{"formula": "ScMgAu6", "sg": "C2/m", "xc": "DFT-r2SCAN", "magnitude of CQ(Mg) [MHz]": 1.21, "maximum magnesium nuclear quadrupole resonance (NQR) frequency [MHz]": 0.331}
{"formula": "SrSbAs", "sg": "Cm", "xc": "r2SCAN+rVV10", "product of resistivity and electron mean free path along the least favourable axis [×10⁻¹⁶ Ω m²]": 175}
{"formula": "LaRhSn2", "sg": "Cmcm", "xc": "DFT-r2SCAN", "Sn 5s orbital occupancy per atom": 1.3, "occupied Sn 5s band centre relative to EF [eV]": -7.54, "Sn 5p orbital occupancy per atom": 2.6, "occupied Sn 5p band centre relative to EF [eV]": -2.68}
{"formula": "Sc2AgGa9", "sg": "P4/mmm", "xc": "DFT-r2SCAN", "avg. Bader charge (Sc) [e]": 1.42, "avg. Bader charge (Ag) [e]": -0.21, "avg. Bader charge (Ga) [e]": -0.29}